Calculated properties

| crystal | space group | case | theory | lowest optical phonon frequency at Γ (imaginary shown as negative) [1/cm] |
|---|---|---|---|---|
| Ge3C | P3m1 | - | PET-OMAD-S (machine-learned potential) | 29.31 |
| Nb2O5 | Pmmn, orthorhombic | +2% uniaxial strain along [001] | CHGNet 0.3.0 (machine-learned potential) | 29.58 |